First-principles data

1. a-InGaZnO₄ (low density, 5.24 g/cc), O atom (bonded to 1 In, 1 Ga and 1 Zn; to 1 In and 2 Ga without the defect; 3.10 Å from the defect) at an O vacancy holding two H (charge +2; as one H on metal and a hydroxyl; the missing O was bonded to 2 Ga and 1 Zn; nearest metals Ga at 1.7 Å, Ga at 1.9 Å, In at 4.0 Å, Ga at 4.0 Å and Zn at 4.2 Å): HSE06 on r2SCAN geometries (remark: such values missed their lab check; a learned potential made the glass) ¹⁷O C_Q -4.07 MHz
2. rutile GeO₂ [P4₂/mnm], B_Ge: r²SCAN (remark: this charge state isn't settled) local magnetic moment on the B atom in charge state +2, within its PAW sphere -0.01 μ_B
3. CHCHC* dissociation to CCHC* + H* over Si-terminated TiSi(210) (lattice constants b < c < a): harmonic transition-state theory on r2SCAN+rVV10//rev-vdW-DF2 (remark: the same calculation in rev-vdW-DF2 missed its lab check on barriers) log10 of the forward rate constant in s⁻¹ at 200 °C 1.7, log10 of the forward rate constant in s⁻¹ at 300 °C 3.7, log10 of the forward rate constant in s⁻¹ at 400 °C 5.2, base-10 logarithm of the per-site reverse rate constant in s⁻¹ at 300 °C and unit coverages 7.3
4. CHC_ads → C2_ads + H_ads on silicon-terminated Mo₃Si(110): harmonic transition-state theory on RPBE//rev-vdW-DF2 log10 of the forward rate constant in s⁻¹ at 200 °C 3.7, log10 of the forward rate constant in s⁻¹ at 300 °C 5.4, log10 of the forward rate constant in s⁻¹ at 400 °C 6.6, base-10 logarithm of the per-site reverse rate constant in s⁻¹ at 300 °C and unit coverages 9.8
5. α-cristobalite SiO₂(101) surface with 4.9 single silanol groups per nm², band of the Si-O stretch of O bonded to Mo and Si (one mode per cell) at the reacting site after the step O-H* + Mo(NtBu)2(NMe2)2 → O-Mo(NtBu)2(NMe2)* + HNMe2, cell area 1.6 nm²: GGA-PBEsol (remark: not checked against measurements; the product may have lower forms; rough, from few k-points) per-cell infrared absorption intensity summed over x and y in the surface plane 160 km/mol
6. amorphous HfO₂ with 6.7×10¹⁴ OH/cm², reaction O-H* + HfCp(NMe2)3 → O-Hf(C5H5)(NMe2)2* + HNMe2 (HfCp(NMe2)3 = (cyclopentadienyl)tris(dimethylamido)hafnium) at a full inhibitor layer of butylamine (bound by BuNH2 + OH* → C4H10N* + H2O; 4.2 per nm²), lateral cell area 1.19 nm², under 10 Pa of gas: transition-state theory on HSE06-D3(BJ)//r2SCAN+rVV10 (remark: not checked against measurements; a higher saddle may lie on the way; a spectator ligand has slipped on or left its metal; a surface atom is drawn up, over an unknown barrier; from a constrained structure, not a true saddle; one patch of a glass that a learned potential made; the separated products may be too high; the true top may be higher; with estimated vibrations) log10 of the site-normalized net reaction rate in s⁻¹ at 150 °C, with competing channels neglected -36.4, log10 of the site-normalized net reaction rate in s⁻¹ at 250 °C, with competing channels neglected -30.9, log10 of the site-normalized net reaction rate in s⁻¹ at 350 °C, with competing channels neglected -27.1
7. Si substituting for Al at the Σ5 (210)[001] symmetric tilt grain boundary in CsCl-type RuAl, 0.84 solute atoms per nm²: r²SCAN (remark: not checked against measurements) segregation energy at the most favourable site relative to the corresponding bulk RuAl site, negative if bound -0.39 eV
8. Si(001)/SiO₂ system, Si dangling bond (backed by three Si, a model of the Pb1 centre) near the interface, 0.6 Å into the Si from interface 2, total charge 0, reaction: Si-H + NH3 → Si-NH2 + H2: HISS (remark: one path at one site in one model; an end point may not be fully relaxed; more than one step, with one saddle converged; not checked against measurements) reverse barrier 1.73 eV
9. hydrolytic cleavage of the silicon–oxygen bond of the SiO₂ model compound Si(OH)₂F-OSiH₃ by H₃O⁺ in aqueous acid, 3 added explicit waters, c(etchant) = 1 mol/L, along the associative path: ωB97M-V/SMD//B3LYP-D4 (remark: this method missed its lab check; probably too high, as the hydronium must stay beside the bond) ΔE_elec of the product complex vs. separated reactants -17.6 kJ mol⁻¹
10. Ir(111), with a quarter layer of O in fcc hollows (2×2), surface Ir atom (bonded to 9 Ir, and to Si of the adsorbate; 1.2 Å below the adsorbate-free surface's top heavy atom) beside intact adsorbed SiF2, coverage 0.98 per nm²: r2SCAN on r2SCAN+rVV10 geometries (remark: a bond of the surface opens) Bader effective charge of iridium in the ground state -0.57 e, final-state partial charge on Ir from Bader analysis, including the charge of the core hole -0.68 e
11. vacancy of Sn beside a vacancy of S in free-standing monolayer 1T-SnS2: dielectric-dependent range-separated hybrid r2SCAN (remark: one charge is never the lowest in HSE06 (negative U); an unsure charge correction; such values missed their lab check) (-/2-) charge transition level above the VBM 2.85 eV, (-/2-) charge transition level below the CBM 0.74 eV, CTL (-1/-2) w.r.t. vacuum -5.18 eV
12. gas-phase reaction ZrCl4(NMe3) → ZrCl4 + NMe3: PBE0-D3(BJ) (remark: not checked against measurements) bond dissociation enthalpy, ΔH_298 94.2 kJ mol⁻¹, entropy of reaction at 298 K and 1 bar 170 J/(mol K)
13. interstitial O near the Al₂O₃/GaN(0001) interface, 3.1 Å into the amorphous Al2O3 from interface 1, the Ga face, (0001), of GaN against Al2O3, bonded to 2 Al + 1 O at charge 0, bonded to 3 Al at charge -2: HSE (remark: one site in one model; this method missed its lab check) effective electron correlation energy, U_eff, of the defect in charge state -1 -0.50 eV
14. gas-phase EI fragmentation pathway RuOF + e⁻ → RuF + O⁺ + 2e⁻: ωB97M-V//ωB97X-D3(BJ) (remark: not checked against measurements; a ground state's spin is unsure) 0 K thermochemical threshold energy 18.69 eV
15. bare Cu(111), Br atom (bonded to 3 Cu of the surface; one of 2 alike) of reacted GeBr4 (split into Br2Ge (on Cu) and 2 × Br (on Cu)), coverage 1.14 per nm²: PBEsol ΔSCF on r2SCAN+rVV10 geometries (remark: its lab check passed, but had no case like this; other products may be lower) binding energy of the Br 3d5/2 photoemission line (zero at the Fermi level, calibrated using one measured line) 68.77 eV
16. cubic Ni [Fm3̄m], Ag impurity on the (111) surface, substitutional Ag on a first-layer Ni site at the terrace center, unreconstructed (557) with {100}-microfaceted (A) steps, terrace width 12.0 Å, Ag spacing 7.3 Å parallel to the step: RPBE on rescaled PBEsol geometries local magnetic moment on Ag 0.0 μ_B
17. w-AlN, Hᵢ, charge -1, C3v symmetry, local vibrational mode: the highest of 2, 2-fold degenerate: r²SCAN harmonic frequency shift on replacing the defect's hydrogen with deuterium -480.6 cm-1, harmonic isotopic frequency ratio ω_H/ω_D (D substituted for the H atom of the defect) 1.391
18. aqueous C3H6NO2⁻, singlet; ligand, in any protonation state: L-alaninate: B3LYP-D4/C-PCM with no outer waters r(N–H) for the most positive H 1.022 Å, ZPE 247.6 kJ mol⁻¹
19. an isolated pair of neutral Sr and Pd atoms, lowest electronic state found, relative to the separate atoms: scalar-relativistic PBE0 (remark: not checked against measurements) pair interaction energy at an interatomic distance of 2.2 Å -1.713 eV
20. gas-phase dissociation CoCp(NH3)⁺ → Co(NH3)⁺ + Cp: ωB97M-V//ωB97X-D3(BJ) (remark: not checked against measurements; an electronic state is unsure) dissociation energy at 0 K 3.54 eV
21. the gas-phase dissociation Ru(CO)4(thf)⁻ (in loosely held pieces) → Ru(CO)3(thf)⁻ + CO, thf: tetrahydrofuran: ωB97M-V//ωB97X-D3(BJ) (remark: not checked against measurements) dissociation energy at 0 K 1.75 eV
22. rhombohedral AgInSe₂ [R3̄m], DFT-r2SCAN optimised crystal structure: GGA-PBEsol (remark: it has a gap, or nearly one, in some functional, so may be no metal; the lattice has imaginary phonons at 295 K in one or more functionals) a-axis ρ₀λ figure of merit in the constant-mean-free-path approximation 38.9 ×10⁻¹⁶ Ω m², c-axis ρ₀λ figure of merit in the constant-mean-free-path approximation 28.8 ×10⁻¹⁶ Ω m², product of bulk resistivity and electron mean free path ρ_0λ (constant λ, conductivity averaged over directions) 34.8 ×10⁻¹⁶ Ω m²
23. an In vacancy with added H near the interface of amorphous HfO2 on amorphous In3GaZn2O8, 3.2 Å into the amorphous In3GaZn2O8 from interface 1: HISS (remark: one site in one model; includes a wider rearrangement of the stack; the same calculation in HSE06 missed its lab check) +2/+1 CTL referenced to the VBM of amorphous In₃GaZn₂O₈ 1.10 eV, +1/0 CTL referenced to the VBM of amorphous In₃GaZn₂O₈ 1.29 eV
24. amorphous Si₃N₄ surface with 4.3 NH₂ nm⁻² and 4.3 NH nm⁻², reaction NH2* + iPrOH → OiPr* + NH3 (iPrOH = isopropanol), 1.16 nm² supercell: rev-vdW-DF2//r2SCAN+rVV10 (remark: not checked against measurements; its edge-sharing tetrahedra may be unusually reactive; one patch of a glass that a learned potential made; the slab has a lower form) ΔE_rxn (separated reactants → adsorbed products) -1.18 eV, ΔE_rxn (separated reactants → separated products) -0.70 eV, energy of desorption of the volatile product 0.48 eV
25. rock-salt CTi [Fm3̄m], Co_Ti: RPBE (remark: not checked against measurements) principal value of the isotropic elastic dipole tensor, P (positive = expansive) -5.5 eV
26. rupture of the Si–N linkage upon OH⁻ attack on Si(NH₂)₂F–NHSiH₃ (a molecular model of silicon nitride) in aqueous media, 2 added explicit waters, c(etchant) = 1 mol/L, along the associative path: ωB97M-V/SMD//B3LYP-D4 (remark: this method missed its lab check) electronic energy change on forming the reactant complex from the isolated reactants -36.3 kJ mol⁻¹, electronic energy of TS1 (Si–O bond formation and H transfer) relative to the separated reactants -15.5 kJ mol⁻¹, ΔE_el (separated reactants → INT1 adduct) -88.8 kJ mol⁻¹, E_el(TS2, H transfer) − E_el(separated reactants) -44.9 kJ mol⁻¹, ΔE_elec of INT2 (adduct) vs. separated reactants -56.3 kJ mol⁻¹, electronic energy of transition state 3, where the silicon–nitrogen bond breaks and hydrogen is transferred, relative to infinitely separated reactants -47.6 kJ mol⁻¹
27. α-Al₂O₃, Ru_Al, net magnetization 1 μB (q = -2), 2 μB (q = -3), metastable geometry for q = -2: r²SCAN (remark: one charge is never the lowest (negative U)) mass-weighted structural difference ΔQ = (Σ m_i ΔR_i²)^½ between charge states -2 and -3 3.82 amu^½ Å, maximum ionic displacement between the -2 and -3 charge states 0.31 Å
28. reaction Nb(N(CH3)2)2* → Nb(CH3NCH2)(N(CH3)2)* + H* on Si-terminated NbSi2(10-12): harmonic transition-state theory on RPBE//rev-vdW-DF2 log10 of the forward rate constant in s⁻¹ at 200 °C 3.3, log10 of the forward rate constant in s⁻¹ at 300 °C 5.2, log10 of the forward rate constant in s⁻¹ at 400 °C 6.5, base-10 logarithm of the per-site reverse rate constant in s⁻¹ at 300 °C and unit coverages 5.2
29. hexagonal La₂O₃, Cᵢ, dopant-favourable growth limit, μ_C − μ_C(elemental) = 0 eV: r2SCAN with HSE06 band edges (remark: a lower state may be missing; not checked against measurements) E_f(q = -2, E_F = E_VBM) 11.66 eV, defect formation energy E^f for a mid-gap Fermi level 3.56 eV
30. wurtzite GaN [P63mc], Fe on Ga's site next to a vacancy of Ga, charge -2, spin 3, about C1 symmetry, nucleus: N with 1 Fe at 1.84 Å and 2 Ga at 1.86 to 1.87 Å, 1.84 Å from the atom with the most spin: DD-PBE0 on HSE06 geometries (remark: the sign means little, as η is near 1) C_Q(¹⁴N) 1.17 MHz
31. gas-phase dissociative electron attachment e⁻ + SnCp(OH) → SnCp + OH⁻: ωB97M-V//ωB97X-D3(BJ) (remark: not checked against measurements) 0 K thermochemical threshold energy 2.32 eV
32. gaseous ReMe, name: methylrhenium: B2GP-PLYP-D3(BJ)//ωB97X-D3(BJ) (remark: not checked against measurements) IP_ad 7.15 eV, vertical electron affinity 0.35 eV, adiabatic electron affinity 0.46 eV, anion vertical detachment energy 0.65 eV